Calculated properties

hydroxylated anatase TiO₂(001) at a terminal OH coverage of 4.7 nm⁻², Ti atom (in C6H16N2Ti; bonded to 2 N, and to 2 O of the surface) of the adsorbed product of the step O-H* + O-Ti(NEtMe)3* → (O)2Ti(NEtMe)2* + HNEtMe (earlier: Ti(NEtMe)4 binds at O-H and loses NEtMe as HNEtMe), adsorbate coverage of 0.78 per nm² by HSE06 ΔSCF on r²SCAN+rVV10 geometries (remark: its lab check passed, but had no case like this; the real surface's full reconstruction is left out; the product may have lower forms; less sure for a transition metal in a compound) => Ti 2p3/2 binding energy shift relative to the substrate peak -2.01 eV
pristine C54 TiSi₂(001), surface Ti atom (bonded to H and 8 Si, and to Si of the adsorbate; level with the adsorbate-free surface's top heavy atom) beside intact adsorbed SiH2, adsorbate coverage of 0.64 per nm² by RPBE ΔSCF on r²SCAN+rVV10 geometries (remark: its lab check passed, but had no case like this; the thin slab distorts; the surface is metastable, as it has a lower form) => Ti 2p3/2 binding energy shift relative to the substrate peak 0.38 eV